Computed values

formula, space group, case, functional, remark, substitution energy [eV]
cadmium selenide (CdSe), Fm-3m, "Cu-for-Cd substitution, 1/16 substitution", DFT-r2SCAN, -, 1.6
ordered MoS0.25Se0.5Te1.25, Cm, "As-for-Se substitution (site 2 of 2), 1/4 substitution", DFT-HSE06, doubtful: it includes the strain energy of another functional's geometry, 1.4
gold (Au), C2/m, "substitutional Pt atom (site 2 of 2), 1/27 substitution", DFT-HSE06, doubtful: it includes the strain energy of another functional's geometry, 0.0
Nb2V2C3, R3m, "B substituting for C (site 1 of 3), 1 in 12", r2SCAN+SOC, -, 0.5
ordered Sc2CuGa0.5Al0.5, R-3m, "Si-for-Al substitution, 1/4 substitution", PET-OMat-S (machine-learned potential), -, -0.7
CoSi4, P3_121, "Sn-for-Si substitution (site 2 of 3), 1/24 substitution", DFT-r2SCAN, -, 0.8
body-centered cubic tantalum, -, "substitutional Na atom, 1/32 substitution", DFT-PBEsol, -, 3.6
SrCuBi, R3m, "Ni-for-Cu substitution (7-fold site), 1/8 substitution", DFT-PBEsol, -, 0.2
La4PdAg3, P4/mmm, "Zn-for-Pd substitution, 1/4 substitution", MACE-MPA-0 (machine-learned potential), -, 0.9
SrNiSn3, I4mm, "K-for-Sr substitution, 1/5 substitution", PET-OMAD-S (machine-learned potential), -, 1.2
RuNiSi, P3m1, "Zn-for-Ni substitution (next to 3 Ni, 6 Ru and 5 Si), 1/12 substitution", DFT-PBEsol, -, 1.1
stannite Cu2HgSnSe4, I-42m, "B-for-Sn substitution, 1/4 substitution", DFT (LDA), doubtful: it includes the strain energy of another functional's geometry, 1.1
TaMoS3Se, Cm, "F-for-S substitution (site 1 of 3), 1/18 substitution", r2SCAN+D3(BJ), -, -1.9
massicot (lead(II) oxide), -, "Na-for-Pb substitution, 1/16 substitution", DFT-HSE06, doubtful: it includes the strain energy of another functional's geometry, 1.2
CaTa4O11, P6322, "Hf substituting for Ta (site 2 of 2), 1 in 8", DFT-r2SCAN, -, 1.1
ZrTiGe, I4/mmm, "W-for-Ti substitution, 1/10 substitution", DFT-r2SCAN, -, 0.3
Fe2Co3Ni4, C2/m, "Pd-for-Ni substitution (next to 5 Co, 2 Fe and 5 Ni), 1/16 substitution", DFT-HSE06, doubtful: it includes the strain energy of another functional's geometry, -0.1
Ag2HgSnSSe3, Cm, "Ga-for-Hg substitution, 1/4 substitution", TPSS, doubtful: it includes the strain energy of another functional's geometry, -0.6
Hg2Zn4S3Se3, P1, "Cl-for-S substitution (site 2 of 3), 1/6 substitution", DFT-PBEsol, -, 0.5
1T-palladium ditelluride, -, "Co-for-Pd substitution, 1/9 substitution", DFT-PBEsol, -, 0.4
ordered Ba0.5Sr0.5PdP, P-3m1, "S-for-P substitution, 1/8 substitution", MACE-MPA-0 (machine-learned potential), -, -1.0
Ti8GaC4, C2/m, "Ta-for-Ti substitution (site 2 of 2), 1/16 substitution", PET-OMat-S (machine-learned potential), -, 0.2
M-type gadolinium tantalate, -, "Au-for-Ta substitution, 1/4 substitution", DFT-r2SCAN, -, 12.8
ordered Mg0.125Zn0.875S0.625Se0.375, P3m1, "Te-for-S substitution (site 5 of 5), 1/15 substitution", SOGGA, doubtful: it includes the strain energy of another functional's geometry, 1.1